LiCdBS3 (No. 9) by r²SCAN+rVV10 => density 3.38 g/cm³, energy above competing phases 35 meV/atom, cohesive energy 3.91 eV/atom